Simulation summary

Os-Cu-Al compound OsCu3Al4 in Im-3m by DFT (PBE) → V/N 13.4 Å³ per atom